[r2SCAN+rVV10] hydroxylated monoclinic HfO₂(1̄11) surface (2.3 terminal OH/nm², 2.3 bridging OH/nm²), surface Hf atom (bonded to 7 O, and to F of the adsorbate; 1.9 Å below the adsorbate-free surface's top heavy atom) beside reacted ClF3 (split into ClF2 (on Hf) and F (on Hf)), coverage 0.76 per nm² (remark: other products may be lower): minimum Hf–O bond length = 2.00 angstrom, d_max(Hf–O) = 2.61 angstrom, hafnium–fluorine bond distance to the adsorbate = 2.27 angstrom
[PBEsol ΔSCF on r2SCAN+rVV10 geometries] bare C54-TiSi2(001), C atom (bonded to 3 H and C; one of 2 alike) of intact adsorbed AlMe2(OiPr), coverage 0.64 per nm² (remark: not checked against measurements; the thin slab distorts; the surface is metastable, as it has a lower form; a bond of the surface opens): core-level C 1s binding-energy shift (relative to C bonded to 3 H and C in gaseous AlMe2(OiPr), after adding the adsorbate-free surface's work function) = -1.32 eV
[RPBE ΔSCF on r2SCAN+rVV10 geometries] (111)-oriented TiN with O on every N site of the next growth layer and H attached to one of every three such O atoms, F atom (in F2N; bonded to N, and to Ti of the surface) of reacted NF3 (split into F2N (on Ti) and F (on Ti)), coverage 1.08 per nm² (remark: its lab check passed, but had no case like this; an idealized termination; other products may be lower): binding energy of the F 1s photoemission line (zero at the Fermi level, calibrated using one measured line) = 685.56 eV
[HSE06+rVV10 on r2SCAN+rVV10 geometries] one Mo atom on a perfect, vacancy-free 1H-WS₂ ML sheet (freestanding) (remark: the same calculation in r2SCAN+rVV10 missed its lab check): energy at the top of the pass-through barrier, relative to the atom far from the sheet = 2.07 eV
[B3LYP-D4/C-PCM] the first transition state in the aqueous cleavage of the Si-O bond of Si(OH)2-O in the ring Si(OH)2O(SiH2O)3 (a cluster model of SiO2) by water (helped by H3PO4), 3 further explicit waters, etchant at 1 mol/L, associative path; at this point: Si-O forms and H transfer: Si-O bond distance (bond to the leaving group) = 1.779 angstrom, abs(ν_imag) = 463 cm^-1, Si-O distance (forming bond) = 1.839 angstrom, entering group–reaction centre–leaving group angle = 178 degrees
[r2SCAN ΔSCF on r2SCAN+rVV10 geometries] hydroxylated bixbyite Y₂O₃(111) surface with 3.1 bridging OH groups per nm², O atom (in ClMoO2; bonded to Mo, and to Y of the surface; one of 2 alike) of the adsorbed product of the step O-H* + MoO2Cl2 → O-MoO2Cl* + HCl, coverage 0.52 per nm² (remark: its lab check passed, but had no case like this; the product may have lower forms): initial-state part of BE(O 1s) − BE(substrate O 1s) = 2.84 eV
[scalar-relativistic r2SCAN] chromium–barium neutral-atom pair in isolation, lowest electronic state found, the interaction energy over the bare nuclei's repulsion (remark: not checked against measurements): screening function of the repulsive pair potential at 1.3 Å = 0.00296, screening function of the repulsive pair potential at 1.4 Å = 0.00207, screening function of the repulsive pair potential at 1.5 Å = 0.00144, screening function of the repulsive pair potential at 1.6 Å = 0.000990, screening function of the repulsive pair potential at 1.8 Å = 0.000475, screening function of the repulsive pair potential at 2 Å = 0.000213
[r2SCAN+rVV10] fluorosilicate glass (SiOF) with 7 atomic percent fluorine (model composition Si₃₆F₈O₆₈), one H2 molecule, at one cell's lowest site, centred 2.97 Å from the nearest atom of the undisturbed glass, closest contact H to F 2.71 Å, at rest (remark: the glass is a bond-switching model): net Bader charge on the molecule = 0.01 e, molecular bond distance d_mol = 0.746 angstrom, largest single-atom displacement of the glass network = 0.06 angstrom, glass strain energy = 0.00 eV
[DLPNO-CCSD(T)/CBS//B3LYP-D4 plus ωB97M-V/SMD solvation] the aqueous cleavage of the Si-N bond of Si(NH2)3-NHBH2 (a cluster model of SiBN) by acid hydrolysis with H3O⁺, 3 further explicit waters, etchant at 1 mol/L, associative path (remark: this method missed its lab check): Gibbs free energy of the reactant complex relative to the separated reactants at 25 °C = -17.4 kJ mol⁻¹, G(TS1) − G(separated reactants) for Si–O formation at 25 °C = 2.9 kJ mol⁻¹, free energy of intermediate 1 (adduct) at 25 °C with respect to the separated reactants = -25.3 kJ mol⁻¹, G(TS2, 3 H transfers) − G(separated reactants) at 25 °C = 4.7 kJ mol⁻¹, ΔG(separated reactants → adduct Int2) at 25 °C = -80.7 kJ mol⁻¹, ΔG of TS3 vs. separated reactants (Si-O bond forming, 2 H transfers, 25 °C) = -10.4 kJ mol⁻¹
[ωB97M-V//r2SCAN+rVV10 with a CCSD(T) cluster correction] β-Si3N4(0001) with 6.0 OH and 6.0 NH per nm², carrying the product of O-H* + MoO2(acac)2 → O-MoO2(acac)* + Hacac, reaction MoO2(acac)* + H2 → MoHO2* + Hacac, 1.50 nm² cell (remark: not checked against measurements; the slab has a lower form): transition-state energy relative to the separated reactants = 1.39 eV, reaction energy to the adsorbed products, relative to the separated reactants = 0.96 eV
[RPBE//rev-vdW-DF2] F-transfer step from adsorbed MoF₂ to the Mo(321) surface, MoF₂* → MoF* + F* (remark: the top lies below the separated reactants or products): forward activation barrier from the adsorbed reactant = -0.07 eV
[a collision-limit estimate on ωB97M(2)//PBE0-D3(BJ)] gas-phase reaction InH2Cl → InHCl + H (remark: not checked against measurements): log10 of the upper-bound first-order rate constant (s⁻¹) in the high-pressure limit at 200 °C = -15.3, log10 of the upper-bound first-order rate constant (s⁻¹) in the high-pressure limit at 300 °C = -9.7, log10 of the upper-bound first-order rate constant (s⁻¹) in the high-pressure limit at 400 °C = -5.7
[r2SCAN+rVV10] polar o-phase (Pca21) Hf₀.₅Zr₀.₅O₂ (011) film with 12 layers of metal ions and vacuum on both sides, polar axis c, Hf and Zr in alternate planes, with 1 × (OH⁻ added on the positive face and H⁺ added on the negative face) per 37 Å² cell (remark: not checked against measurements): cation-plane spacing d(1–2), numbered inwards from the face at the positive end of the polarisation = 1.387 angstrom, cation-plane spacing d(2–3), numbered inwards from the face at the positive end of the polarisation = 1.977 angstrom, cation-plane spacing d(3–4), numbered inwards from the face at the positive end of the polarisation = 1.727 angstrom, cation-plane spacing d(4–5), numbered inwards from the face at the positive end of the polarisation = 1.826 angstrom, cation-plane spacing d(5–6), numbered inwards from the face at the positive end of the polarisation = 1.760 angstrom, cation-plane spacing d(6–7), numbered inwards from the face at the positive end of the polarisation = 1.802 angstrom
[r²SCAN] In-Ga-Zn oxide (amorphous, 1:3:2 metal atomic ratio), Ga atom (bonded to 4 O; 3.59 Å from the defect) at interstitial H (charge +1; as a hydroxyl; nearest metals Zn at 2.2 Å, Zn at 2.4 Å, Ga at 2.4 Å, Zn at 2.5 Å and Zn at 2.5 Å) (remark: not checked against measurements; a learned potential made the glass; without the cell's charged background, about 0.2 eV higher per unit of positive charge; with the core hole its sign may differ): initial-state chemical shift of the Ga 1s binding energy from its mean in the defect-free film = 0.02 eV, initial-state contribution to the Ga 1s binding energy shift, referenced to the same atom with no defect present = 0.10 eV
[PBE0-D3(BJ)] the gas-phase reaction Rh(hfac)(cod) + H2 → RhH(cod) + Hhfac, cod: 1,5-cyclooctadiene, hfac: hexafluoroacetylacetonato (remark: not checked against measurements; the saddle lies below the separated products; oxidative addition wasn't searched): enthalpy of activation at 298 K (one step, relative to separated reactants) = 94.2 kJ mol⁻¹, ΔS^‡ of the elementary step at 298 K and 1 bar, vs. separated reactants = -105 J/(mol K)
[r2SCAN+rVV10] shorted thin-film capacitor of wurtzite-structured Ga₀.₆₇Sc₀.₃₃N(0001) with N-terminated TaN(111) as top and bottom electrodes, 8 cation planes thick, ordered alloy with zigzag chains of the rarer cation, rock-salt TaN strained to fit the film, abrupt single-domain model (remark: this method missed its lab check; the electrode is strained by up to 6.5%; an electrode reconstructed; includes any change in the interface's bonding): change in electron Schottky barrier height on polarization reversal (P away from minus toward the electrode) = 0.32 eV, Φn(P away from electrode) − Φn(P toward electrode), scaled to a thick film = 0.32 eV, effective screening length λ_eff = 0.012 angstrom